Simulation summary

Calculations on Mn on Al's site in alpha-Al2O3 in R-3c (charge 0, spin 2, about C1 symmetry, nucleus: O with 3 Al at 1.88 to 2.01 Å and 1 Mn at 1.95 Å, 1.95 Å from the atom with the most spin) with DD-PBE0 on HSE06 geometries yield an isotropic ¹⁷O hyperfine coupling a of 1.78 MHz, an axial ¹⁷O hyperfine coupling b (A∥ = a + 2b) of 1.72 MHz, a quadrupole coupling eQVzz/h of ¹⁷O of 2.82 MHz and a net spin on the atom (in its Voronoi cell) of -0.015 electrons.

With ωB97X-D3(BJ), we obtain for the gas-phase ligand-exchange TS for MoO₂F₂ + SiCl₄ → MoO₂ClF + SiCl₃F (on the singlet surface) a magnitude of the imaginary frequency of 60 cm-1 and a total Hirshfeld charge on the first reactant's atoms of 0.01 e.

With r2SCAN+rVV10, we obtain for the etch step *Ti + *OH + HF(g) + NH3(g) → *Ti-F + H2O(g) + NH3(g) (HF turning OH into H2O, with NH3 as the proton's relay, with its F going to Ti) on hydroxylated SrO-terminated (001) surface of tetragonal SrTiO₃ with 3.3 Sr–Sr bridging OH/nm² and 3.3 lattice OH/nm² (1.21 nm² supercell) (remark: the surface is metastable, as it has a lower form) a zero-point correction to the co-adsorption energy of both molecules before reaction of 0.16 eV and a zero-point correction to the reaction energy (from the separated reactants to the separated products) of 0.00 eV.

With r2SCAN, we obtain for an extra Sb atom in phosphosilicate glass with one P to eight Si (for q = +3, averaged over cells with only the lowest-energy site of each counted) (remark: this method missed its lab check; the glass is a bond-switching model) a distance from Sb to its nearest atom of 1.94 Å.

Calculations on a shorted metal-ferroelectric-metal structure of Pca2_1 HfO₂(001) with Mo(110) as top and bottom electrodes (8 cation planes thick, bcc Mo strained to fit the film, abrupt single-domain model, polarization counted from cubic fluorite, with 1 O removed for each outermost cation at its top interface, polarized away from the top interface) with r2SCAN+rVV10 (remark: the same calculation in HSE06 missed its lab check) yield an electron barrier (interface that the polarization points away from) of 1.65 eV, an electron barrier (interface that the polarization points toward) of 2.39 eV, a hole barrier (interface that the polarization points away from) of 3.35 eV and a hole barrier (interface that the polarization points toward) of 2.62 eV.

Calculations on an ordered monolayer of the thiol C8H18S (R-SH → RS* + ½ H2, R = octyl) on bare Cu(110) with BEEF-vdW on rev-vdW-DF2 geometries (remark: this kind of calculation missed its lab check; without the metal adatoms that real thiolates bind) yield a packing density with the lowest energy per molecule (out of 3.72, 4.46 and 5.58) of 3.72 molecules/nm².

Calculations on the gas-phase dissociative electron attachment e⁻ + GeMe3(O2CH) → GeMe3 + O2CH⁻ with CCSD(T)//ωB97X-D3(BJ) (remark: not checked against measurements) yield a thermochemical threshold energy at 0 K of 1.18 eV.

Calculations on the Zr site occupied by La in a stack of amorphous ZrO₂ between two TiN(001) contacts with an extra 5.2 O per nm² (N = 8.6×10¹³ cm⁻², 2.7 Å from the electrode's outermost plane at interface 1, site with 1 N and 6 O bonds) with HSE06 (remark: one site in one model) yield a number of Bader electrons that the electrode gains from the defect of -0.37 and a Bader charge of the La atom of 2.18 e.

Calculations on a heterobilayer of antiparallel GaSe-type AlSe stacked on PtSe₂ in the AbC AccA configuration (stacking notation starts at the bottom, capitals mark anions, common in-plane lattice imposed on the layers) with rev-vdW-DF2 (remark: not checked against measurements) yield a valence band maximum relative to the vacuum above of -5.441 eV and a conduction band minimum relative to the vacuum above of -4.271 eV.

With r2SCAN+rVV10, we obtain for the band of the Si-O stretch of OH bonded to Si (mixed with the wag of SiH2 bonded to N and O; the lower in wavenumber of 2 such; 2 modes per cell) at the reacting site after the step O-SiMe3* + SiH2(NEt2)2 → O-SiH2(NEt2)* + SiMe3(NEt2) (earlier: SiMe3(NMe2) binds at O-H and loses NMe2 as HNMe2) on α-cristobalite SiO₂(101) surface with 4.9 single silanol groups per nm² (1.6 nm² surface cell) (remark: such values missed their lab check in r2SCAN+rVV10; the product may have lower forms) a harmonic wavenumber of the band's lowest mode of 908 cm-1 and a harmonic wavenumber of the band's highest mode of 913 cm-1.

With RPBE//rev-vdW-DF2, we obtain for the surface reaction H₂O* → OH* + H* on the (111) face of rhodium at an initial methylcyclopentadienyl (MeCp) coverage of 1.9 nm⁻² (supercell area of 1.57 nm²) (remark: it binds differently on the clean surface; the clean surface's cell may differ in width) an energy of the transition state less that on the clean surface, both relative to the gas of -0.01 eV.

Calculations on Se on O's site in tetragonal BaTiO3 in P4mm (on the 1b site with 2 Ti neighbours at a mean 2.05 Å, with the pure elements as reservoirs) with rev-vdW-DF2 with HSE06 band edges (remark: the perfect host is probably unstable at 0 K; not checked against measurements) yield a formation energy with Fermi level in mid gap of 5.72 eV and a most stable charge with Fermi level in mid gap of 0.00 e.